Computed values

orthorhombic GeSi₅ (Pmn2₁), (100) surface plane, 7.7 Å thick hydrogen-passivated film by MS0 (remark: doubtful: it includes the strain energy of another functional's geometry) -> surface energy referenced to the bulk and molecular H₂ -0.039 J/m²
Mg2ScAu4Al (R-3m) by r²SCAN+SOC -> near-Fermi-level density of states (DOS, window half-width ≈ 0.4 eV) 0.344 states/eV per atom
Co₂CrGe Heusler alloy, (110) surface plane, 8.0 Å thick by r²SCAN (remark: doubtful) -> vacuum work function 4.46 eV
monoclinic Ca₆S₅ (C2/m) by HSE06 -> unit-cell parameter a 6.959 Å, b-axis lattice constant 12.05 Å, unit cell dimension c 6.960 Å, ρ_calc 2.418 g/cm³, mean nearest-neighbor separation 2.841 Å, ∠(a, c) of the conventional cell 109.5 °